Calculated properties

## gas-phase dissociative electron attachment e⁻ + BMe2(dmae) → BMe(dmae) + CH3⁻, dmae: 2-dimethylaminoethoxo
r2SCAN-D4//ωB97X-D3(BJ) results
remark: not checked against measurements
thermochemical threshold energy at 0 K: 3.85 eV

## gas-phase ion-pair formation e⁻ + MnCp(CO)2(PH3) → MnCp(CO)(PH3)⁻ + CO⁺ + e⁻
r2SCAN-D4//ωB97X-D3(BJ) results
remark: not checked against measurements; the double hybrid and the other functionals disagree
thermochemical threshold energy at 0 K: 15.32 eV

## gas-phase dissociative ionization e⁻ + BMe2(CH2SiMe3) → BMe(CH2SiMe3) + CH3⁺ + 2 e⁻
r2SCAN-D4//ωB97X-D3(BJ) results
remark: not checked against measurements
thermochemical threshold energy at 0 K: 14.20 eV

## gas-phase dissociative ionization e⁻ + CuCl(PMe3) → Cu(PMe3)⁺ + Cl + 2 e⁻
CCSD(T)//ωB97X-D3(BJ) results
remark: not checked against measurements
thermochemical threshold energy at 0 K: 10.37 eV

## the gas-phase ion-pair formation e⁻ + TeH(NHtBu) → Te(NHtBu)⁺ + H⁻ + e⁻
B2GP-PLYP-D3(BJ)//ωB97X-D3(BJ) results
remark: not checked against measurements; a ground state's spin is unsure
thermochemical threshold energy at 0 K: 9.35 eV

## dipolar dissociation (DD) channel e⁻ + Mn(SiH3)(CO)4 → [SiH3]⁻ + [Mn(CO)4]⁺ + e⁻ (gas phase)
PBE0-D3(BJ)//ωB97X-D3(BJ) results
remark: not checked against measurements; a ground state's spin is unsure
thermochemical threshold energy at 0 K: 8.17 eV

## the gas-phase dissociative electron attachment e⁻ + Co(NH2)(cod) → Co(cod)⁻ + NH2, cod: 1,5-cyclooctadiene
r2SCAN-D4//ωB97X-D3(BJ) results
remark: not checked against measurements; a ground state's spin is unsure
thermochemical threshold energy at 0 K: 2.87 eV

## gas-phase dissociative ionization e⁻ + SbMe2(OiPr) → SbMe(OiPr) + CH3⁺ + 2 e⁻
r2SCAN-D4//ωB97X-D3(BJ) results
remark: not checked against measurements
thermochemical threshold energy at 0 K: 12.44 eV